First-principles data

Formula, Symmetry, Case, Method, Remark, Result
amorphous phase of In-Ga-Zn-O with 3:1:2 cation stoichiometry, -, "Zn atom (bonded to 4 O; 3.33 Å from the defect) at an O vacancy holding one H (charge -1; as H on metal; the missing O was bonded to 3 In and 1 Ga; nearest metals In at 2.0 Å, Ga at 2.1 Å, In at 2.2 Å, In at 2.2 Å and Zn at 3.3 Å)", LAK on r²SCAN geometries, "such values missed their lab check; a learned potential made the glass; it may ionize in a larger cell; metals trap two of the electrons, and in HSE06 such forms are almost never as stable as charge +1", ⁶⁷Zn NMR quadrupolar coupling parameter C_Q 15.6 MHz
the reaction SiH2I2* → SiHI2* + H* on Ni/Si-terminated NiSi(111) precovered with 1.9 acac per nm², -, "1.54 nm² cell, acac: acetylacetonate", rev-vdW-DF2, a lower path may have been missed; the saddle is mainly another motion than the bond's breaking, "d(Si–H) at the transition state for the bond being cleaved 1.50 Å; absolute value of the transition-state imaginary frequency, frozen slab 21 cm-1; net Bader charge on the adsorbate in the activated complex -0.09 e; ΔE_ZPE‡ for the forward reaction -0.04 eV"
"SrO-terminated tetragonal SrTiO3 (001), bare before modification, with 5.0 O/nm² substituted by 2 Br each", -, "periodic surface cell, 1.21 nm² in area", HSE06//r²SCAN+rVV10, "a rebuilt layer, which a real surface needn't reach", "valence band edge of the top half of the slab, referenced to the vacuum level -6.52 eV; lowest empty level of the top half of the slab, measured from vacuum -2.94 eV"
"SiO2 (amorphous, surface OH: 4.1 nm⁻²)", -, "band of the Si-O stretch of OH bonded to Hf and Si (one mode per cell) at the reacting site after the step O-H* + HfCl4 → O-HfCl3* + HCl, computational cell 1.5 nm² in area", r²SCAN+rVV10, "such values missed their lab check in r2SCAN+rVV10; one small patch, and a learned potential made the glass; the product may have lower forms", harmonic frequency 847 cm-1
C on Si's site near the interface of SiO2 on the polar faces of 4H-SiC (model 3), -, "0.8 Å into the 4H-SiC from interface 1, the Si face, (0001), of 4H-SiC against SiO2, at a site bonded to 3 C + 1 O, Fermi level at the VBM of 4H-SiC, against graphite and Si", HSE, one site in one model; not checked against measurements, E_f (q = +1) 5.36 eV; E_f (q = 0) 5.28 eV; E_f (q = -1) 7.66 eV; E_f (q = -2) 10.67 eV
the reaction SiH2CH3* → CH3* + SiH2* on Si-terminated ZrSi2(021) (axes c < a < b), -, -, harmonic transition-state theory on optB88-vdW//rev-vdW-DF2, "the same calculation in rev-vdW-DF2 missed its lab check on barriers; the barrier may be too low, as DFT didn't follow the whole path; a much lower path may exist", "log10 of the forward rate coefficient in s⁻¹ at 200 °C -6.0; log10 of the forward rate coefficient in s⁻¹ at 300 °C -2.9; log10 of the forward rate coefficient in s⁻¹ at 400 °C -0.7; log10 of the site-normalized backward rate constant in s⁻¹ at unit coverages, 300 °C -3.6"
amorphous Al2O3 on β-Ga2O3(-201), -, O atom (bonded to 3 Al at 1.76 to 1.83 Å; 2.9 Å from the defect's centre; 3.3 Å into the amorphous Al2O3 from the interface) at an O vacancy with added H (charge +3; 1.6 Å into the amorphous Al2O3 from the interface) in a stack, HSE06 ΔSCF, atoms' shifts narrowly missed their lab check; one small model of the interface; the glass has partly ordered; includes a wider rearrangement of the stack; atoms move off their sites; the passivant doesn't stay bonded at the defect; includes this model's interface dipole, core-level O 1s binding-energy shift relative to the mean line inside the β-Ga2O3 without the defect 1.12 eV
amorphous In-Ga-Zn oxide (In:Ga:Zn = 2:1:2), -, "O atom (bonded to 3 In; 3.06 Å from the defect) at an O vacancy holding one H (charge -1; as H on metal; the missing O was bonded to 2 In and 1 Ga; nearest metals Ga at 1.6 Å, In at 1.6 Å, In at 2.8 Å, Ga at 3.2 Å and Zn at 3.5 Å)", LAK on r²SCAN geometries, "such values missed their lab check; a learned potential made the glass; it may ionize in a larger cell; metals trap two of the electrons, and in HSE06 such forms are almost never as stable as charge +1", electric quadrupole coupling constant C_Q of the O-17 nucleus 4.24 MHz
trimolybdenum silicide, "Pm-3n, #223", "interstitial Ar, at 1 bar Ar, assuming no compound formation", r²SCAN, "not checked against measurements; the small cell strains the interstitial, raising its energy", "log₁₀ ceq (dissolved Ar atoms per host atom, T = 100 °C) -194.7; log₁₀ ceq (dissolved Ar atoms per host atom, T = 400 °C) -111.1; log₁₀ ceq (dissolved Ar atoms per host atom, T = 800 °C) -72.4"
wurtzite GaN, P63mc, "Tc on Ga's site, charge +2, spin 1, about C3v symmetry, nucleus: Ga with 4 N at 1.93 to 2.03 Å, 3.26 Å from the atom with the most spin, mean of 3 alike", r²SCAN on HSE06 geometries, -, nuclear quadrupole coupling constant (NQCC) of gallium-69 26.2 MHz; ∫(ρ↑ − ρ↓) dV over the atom's Voronoi cell 0.013 electrons
the gas-phase addition MoO2Br2 + HCOOH → MoO(HCOO)(OH)Br2, -, -, CCSD(T)//ωB97X-D3(BJ), not checked against measurements, enthalpy change of the reaction at 298 K 15.1 kJ mol⁻¹
zircon-type hafnium(IV) silicate, -, "Mn dopant on a Hf site, charge +1, spin 2, about Cs symmetry, nucleus: O with 1 Si at 1.65 Å, 1 Mn at 1.90 Å and 1 Hf at 2.38 Å, 1.9 Å from the atom with the most spin", HSE, the ground state is unsure, ¹⁷O HFC principal value Aii (lowest in magnitude) -0.01 MHz; ¹⁷O principal hyperfine coupling constant (middle by magnitude) -2.13 MHz; oxygen-17 hyperfine interaction tensor eigenvalue farthest from zero 6.96 MHz; A_iso^core(¹⁷O) -0.31 MHz